Simulation summary

1. magnesiochromite (magnesium chromite), temperature: 300, mass of: Cr, mass: 27.0: Boltzmann equation in r²SCAN, with Cr's mass set to 27 (remark: without scattering by spins) phonon thermal conductivity along the b axis at T = 300 K from r²SCAN Boltzmann transport calculations with the mass of one atomic species modified 62.70 W/mK, κ$_L$ along c at 300 K (r2SCAN BTE, mass of one atomic species changed) 62.70 W/mK
2. trigonal CeHfTaO$_6$ [P312, no. 149], temperature: 300, mass of: Ta, mass: 92.9: Boltzmann equation in r²SCAN, with Ta's mass set to 92.9 (remark: without scattering by spins) phonon thermal conductivity along the b axis at T = 300 K from r²SCAN Boltzmann transport calculations with the mass of one atomic species modified 5.66 W/mK, κ$_L$ along c at 300 K (r2SCAN BTE, mass of one atomic species changed) 4.34 W/mK
3. rhombohedral Ba$_2$Pr$_3$As$_4$Br [R$\bar{3}$m, no. 166], temperature: 300, mass of: Ba, mass: 173.0: Boltzmann equation in r²SCAN+rVV10, with Ba's mass set to 173 (remark: without scattering by electrons) phonon thermal conductivity along the b axis at T = 300 K from r²SCAN Boltzmann transport calculations with the mass of one atomic species modified 4.24 W/mK, κ$_L$ along c at 300 K (r2SCAN BTE, mass of one atomic species changed) 2.05 W/mK
4. Ru2NbIn [Fm-3m], temperature: 300, mass of: Nb, mass: 50.9: Boltzmann equation in r²SCAN+rVV10, with Nb's mass set to 50.9 (remark: without scattering by electrons) phonon thermal conductivity along the b axis at T = 300 K from r²SCAN Boltzmann transport calculations with the mass of one atomic species modified 18.86 W/mK, κ$_L$ along c at 300 K (r2SCAN BTE, mass of one atomic species changed) 18.86 W/mK
5. trigonal MgBeMn$_2$Al$_4$Mo$_3$O$_{16}$ [P3m1, no. 156], temperature: 300, mass of: Mo, mass: 40.0: Boltzmann equation in r²SCAN, with Mo's mass set to 40 (remark: without scattering by spins) phonon thermal conductivity along the b axis at T = 300 K from r²SCAN Boltzmann transport calculations with the mass of one atomic species modified 13.19 W/mK, κ$_L$ along c at 300 K (r2SCAN BTE, mass of one atomic species changed) 9.43 W/mK
6. chalcopyrite cadmium tin arsenide, temperature: 300, mass of: As, mass: 16.0: Boltzmann equation in r²SCAN, with As's mass set to 16 (remark: without scattering by electrons) phonon thermal conductivity along the b axis at T = 300 K from r²SCAN Boltzmann transport calculations with the mass of one atomic species modified 11.11 W/mK, κ$_L$ along c at 300 K (r2SCAN BTE, mass of one atomic species changed) 11.14 W/mK
7. chalcopyrite manganese germanium diphosphide, temperature: 300, mass of: P, mass: 14.0: Boltzmann equation in r²SCAN, with P's mass set to 14 (remark: without scattering by spins) phonon thermal conductivity along the b axis at T = 300 K from r²SCAN Boltzmann transport calculations with the mass of one atomic species modified 18.04 W/mK, κ$_L$ along c at 300 K (r2SCAN BTE, mass of one atomic species changed) 19.57 W/mK
8. rhombohedral GaCr(BO$_3$)$_2$ [R$\bar{3}$, no. 148], temperature: 300, grain: 20, mass of: Ga, mass: 27.0: Boltzmann equation in r²SCAN, with Ga's mass set to 27 (remark: without scattering by spins) phonon thermal conductivity along the b axis at T = 300 K from r²SCAN Boltzmann transport calculations with the mass of one atomic species modified 34.32 W/mK, κ$_L$ along c at 300 K (r2SCAN BTE, mass of one atomic species changed) 30.04 W/mK, κ$_l$,avg (T = 300 K, grain size 20 nm, BTE/r2SCAN, mass of one species altered) 10.97 W/mK
9. cubic Be$_3$CoS$_4$ [P$\bar{4}$3m, no. 215], temperature: 300, mass of: Co, mass: 65.4: Boltzmann equation in r²SCAN, with Co's mass set to 65.4 (remark: without scattering by spins) phonon thermal conductivity along the b axis at T = 300 K from r²SCAN Boltzmann transport calculations with the mass of one atomic species modified 51.98 W/mK, κ$_L$ along c at 300 K (r2SCAN BTE, mass of one atomic species changed) 51.98 W/mK